| formula | space group | system | expt. | functional | remark | result |
|---|---|---|---|---|---|---|
| spinel Rh₂MnO₄ | - | neutral missing manganese atom, 28-atom cell | - | r²SCAN | doubtful | total spin magnetic moment of the cell 6.901 Bohr magnetons |
| ordered Ge₀.₅Si₀.₅O₂ | C222₁ | gallium-on-germanium substitution, 1 in 4 | - | PBE+D3 | doubtful: it includes the strain energy of another functional's geometry | substitution energy E_sub 1.49 eV |
| β-mercuric sulfide (1 1 0) surface | - | 10.4 Å film | HgS (phase not stated): ionisation energy = 5.9 eV (photoelectric threshold) | LAK | - | valence band maximum below the vacuum level 5.85 eV |
| silicon disulfide (SiS₂) | P2₁/c | two-dimensional structure, 2 layers | - | PBE+D3(BJ) | - | EA 3.25 eV |
| Sn₃H | - | two-dimensional structure | - | GGA-PBE | - | unit cell dimension a 4.709 Å; distance between the outermost atomic planes 11.94 Å |
| shandite Sn₂Ni₃S₂ | - | selenium-on-sulfur substitution, 1 in 8 | - | GGA-PBEsol | - | unit cell dimension a 5.424 Å; c-axis lattice parameter 13.12 Å; average nearest-neighbor distance at the 3-coordinate dopant site 2.292 Å; lattice volume change on a per-atom basis 0.764 % |
| TiSnS4 | - | (110) film, about 8 Å thick (on the ordered crystal's own axes), with Te for the outermost S | - | GGA-PBEsol | - | valence band maximum below the vacuum level 5.58 eV |
| InZrMgC | P-6m2 | neutral indium antisite on the magnesium site, 32-atom cell, from the pure elements | - | r²SCAN | - | defect formation enthalpy ΔH_f 0.87 eV |